Simulation summary

(101)-oriented α-cristobalite SiO<sub>2</sub> with surface chlorine at an areal density of 4.9 × 10¹⁴ cm⁻², one impact of a neutral 25 eV Ar atom, impinging normally, impact parameters 1.52 Å (Cl, 1.5 Å above the top) and 1.48 Å (Si, 0.5 Å below the top), slab 0 K, at the peak-force instant for the projectile / r2SCAN molecular dynamics (remark: one trajectory, not a mean) / force on the projectile 14.7 eV/Å / distance from the projectile to the nearest Cl atom 1.95 Å / depth of the projectile (below the host's highest atom, negative above it) -2.33 Å / kinetic energy of the projectile 16.11 eV